When ZrPt2Ag (I4/mmm) is calculated with HSEsol (remark: without LO-TO splitting), the ω_max(Γ) is 208 cm⁻¹. When InGaBi2S2 (indium gallium bismuth sulfide) (#8) (+1.12% shear deformation between [001] and [010]) is calculated with HSEsol+SOC, the calculated VBM–CBM gap is 0.43 eV. We ran r²SCAN on Bi2O2Se (I4/mmm) (-0.5% uniaxial strain along [100]) and found that its strain energy is 0.175 meV atom⁻¹ and its stress along the uniaxial loading direction (positive for tension) is -0.621 GPa. When La4Pt2Cu5Ag intermetallic (#42) is calculated with rev-vdW-DF2 (remark: doubtful: it includes the strain energy of another functional's geometry), the mixing enthalpy with respect to Pmm2 La2PtCu3 and Pmm2 La2PtAg3 is 2.065 meV atom⁻¹. When rhombohedral ZnIn2S4 (#160) ((0001) biaxial strain, ε∥ = +1.5%, ε⊥ = 0) is calculated with PET-OMAD-S+D3(BJ) (machine-learned potential), the lowest optical phonon frequency at Γ (imaginary shown as negative) is 33.51 cm⁻¹. When Y3InO (yttrium indium oxide) (#221) is calculated with GGA-PBEsol, the calculated VBM–CBM gap is 0.00 eV. We ran r²SCAN on Zn3CdSSe2Te (P1) (+1.6% uniaxial strain along [001]) and found that its static εr is 10.1. We ran r²SCAN on In5PAs2Sb2 (#44) (+2.4% shear deformation between [100] and [001]) (remark: without LO-TO splitting) and found that its ω_max(Γ) is 307 cm⁻¹. When PtPd2Zn intermetallic (#47) (fixed PtPd2Al cell) is calculated with GGA-PBEsol, the electron-phonon resistivity at 300 K is 13.5 micro-ohm cm. When Ga3AlSb3N (#25) is calculated with GGA-PBEsol, the lowest optical phonon frequency at Γ (imaginary shown as negative) is 44.65 cm⁻¹. When HgGaBr4 (P-1) (at 3 GPa) is calculated with GW (G0W0 from r2SCAN), the calculated VBM–CBM gap is 4.11 eV. We ran GFN1-xTB (tight binding) on Pt7Au intermetallic (#225) (remark: without LO-TO splitting) and found that its ω_max(Γ) is 159 cm⁻¹. When K6B2AsP3 (#1) is calculated with r2SCANh, the calculated VBM–CBM gap is 2.47 eV. When Cu2InBTe4 (#82) is calculated with HSE, the calculated VBM–CBM gap is 1.66 eV. When Tl2BiOF5 (#107) is calculated with DFT-LDA, the electron effective mass m* is 2.06 m_0. We ran GGA-PBEsol on Ca2AuBi intermetallic (#225) and found that its atomic volume is 26.2 Å^3/atom.